crystal  space group  case  theory  remark  result
rhombohedral InGaAl5P7  R3m, no. 160  neutral antisite aluminum on the phosphorus sublattice (site 5 of 7), 42-atom cell, from the pure elements  r2SCAN meta-GGA  doubtful: it includes the strain energy of another functional's geometry  E_form 4.47 eV
tetragonal RuRh2Pt  P4mm, no. 99  -  GGA-PBEsol  -  Debye temperature Θ_D from the average sound velocity 463.7 K
monoclinic PdZrWSe6  Cm, no. 8  -  r2SCAN+D3(BJ)  -  unit-cell edge length a 12.36 Å; b-axis lattice constant 3.412 Å; lattice parameter c 10.42 Å; density 7.141 g cm⁻³; mean nearest-neighbor separation 2.525 Å; cell angle beta (conventional cell) 115.1 degrees
orthorhombic Y2MnS4  Cmc21, no. 36  neutral sulfur vacancy defect (site 3 of 4), 28-atom cell, from the pure elements  r2SCAN+rVV10  not the ground state  E_form 4.80 eV
monoclinic Rh2BiPS2  P21, no. 4  -  SCAN+rVV10  doubtful: it includes the strain energy of another functional's geometry  formation energy from the elements -0.61 eV per atom
cubic NaBaHfNbO6  F-43m, no. 216  tantalum replacing niobium, 1 in 4  r2SCAN meta-GGA  doubtful  energy of substitution -0.69 eV
cubic tantalum monoxide (TaO)  Pm-3m, no. 221  antimony replacing tantalum, 1 in 12  LAK  doubtful: the average over energy may be far from the value at the Fermi level itself, and can even change the other way  mean density of states in a window of roughly ±0.4 eV centred on E_F 0.241 states/eV per atom
monoclinic Pt2Mg3  C2/m, no. 12  -  HSE06 hybrid DFT  -  calculated bandgap 0.00 eV
trigonal Y2ScN3  P-3m1, no. 164  -  PET-MAD-S 1.6 (machine-learned potential)  -  formation energy from the elements -2.03 eV per atom
tetragonal LaGaAl3  I4mm, no. 107  neutral antisite lanthanum on the aluminum sublattice (4-fold site), 45-atom cell, from the pure elements  OFR2  doubtful: it includes the strain energy of another functional's geometry  E_form 1.38 eV
Co5Si3  P63/mcm  Fe substituting for Co (8-fold site), 1 in 20  r2SCAN+rVV10  doubtful: it includes the strain energy of another functional's geometry  energy of substitution -0.07 eV
CoSO4  Pnma  N substituting for O (3-fold site), 1 in 32  r2SCAN meta-GGA  not the ground state  unit-cell edge length a 8.611 Å; b-axis lattice constant 6.640 Å; lattice parameter c 4.751 Å; mean distance between the dopant and the closest atom 1.573 Å; volumetric strain based on volume per atom -0.246 %
monoclinic VTaO4(0 1 0) surface  P21/c, no. 14  4.7 Å film  r2SCAN meta-GGA  -  surface energy 1.25 J/m^2
orthorhombic SrMg2Rh(0 0 1) surface  Cmcm, no. 63  8.0 Å film  DFT-LDA  doubtful: it includes the strain energy of another functional's geometry  surface energy 0.85 J/m^2
triclinic SrAu10Zn2  P-1, no. 2  neutral gold vacancy defect (site 3 of 6), 26-atom cell  BEEF-vdW  -  mean density of states in a window of roughly ±0.4 eV centred on E_F 0.298 states/eV per atom
B2 IrAl  Pm-3m  Au substituting for Ir, 1 in 16  r2SCAN meta-GGA  -  mean density of states in a window of roughly ±0.4 eV centred on E_F 0.336 states/eV per atom